Calculated properties

* 4H-carborundum in #186, P-vacancy pair (P_C–V_C), 4H polytype, charge +1, Cs symmetry, atom: the defect's P, with 4 Si as neighbours: PBEsol at r2SCAN's lattice single-atom (Einstein) wavenumber (stiffest axis, with all other atoms held) 450 cm-1
* hexagonal boron nitride, O-Si pair (O_N–Si_B), at the measured lattice, charge -2, C1 symmetry, atom: the defect's O, with 2 B as neighbours: DFT-r2SCAN single-atom (Einstein) wavenumber (stiffest axis, with all other atoms held) 878 cm-1, single-atom (Einstein) wavenumber (middle axis, with all other atoms held) 434 cm-1, single-atom (Einstein) wavenumber (softest axis, with all other atoms held) 345 cm-1